trimolybdenum silicide (#225) was studied in MS2, where its mean density of states in a window of roughly ±0.2 eV centred on E_F equals 0.671 states/eV per atom and its average v_F equals 4.716 10⁵ m/s.
PbFCl-type BaFI was studied in PBEsol (remark: without LO-TO splitting), where its highest-frequency Γ mode without LO–TO splitting equals 244 cm^-1.
Ag₂ClBr (#74) (+1.2% biaxial strain in the (001) plane) was studied in GFN1-xTB (tight binding), where its volume per atom equals 24 Å^3/atom.
rock-salt InSb (Fm-3m) (+0.5% uniaxial strain along [111]) was studied in PW91 (remark: doubtful: the k-mesh, or the interpolation on it, may be too coarse), where its mean density of states in a window of roughly ±0.2 eV centred on E_F equals 0.623 states/eV per atom and its average v_F equals 9.944 10⁵ m/s.
Within r2SCAN+rVV10, In₂Ag₂SeTe₃ (#6) (Pm order with 50% unlike pairs) is found to have a mean density of states in a window of roughly ±0.4 eV centred on E_F of 0.161 states/eV per atom.
Fe3CoPtNi (P4mm) was studied in LDA, where its cell parameter a equals 2.941 angstrom, its c-axis lattice parameter equals 7.954 angstrom, its density ρ equals 11.60 g cm⁻³ and its average nearest-neighbor distance equals 2.425 angstrom.
A nanosheet of SnHfS₃Se was studied in r²SCAN (remark: doubtful), where its EA equals 6.1 eV.
Within LDA, W₂Ni (#225) is found to have a formation energy per atom of 0.8 eV per atom.